compound; system; functional; ¹¹B isotropic HFCC [MHz]; A_dip(¹¹B) (A∥ = A_iso + 2A_dip) [MHz]; e²qQ/h for ¹¹B [MHz]; integrated spin magnetization in the atom's Voronoi volume [electrons]
c-boron nitride; Cr_B defect, charge +1, spin 1, about Td symmetry, nucleus: B with 4 N at 1.55 to 1.57 Å, 4.44 Å from the atom with the most spin, mean of 12 alike; PBEsol on HSE06 geometries; 0.18; 0.28; -0.16; 0.000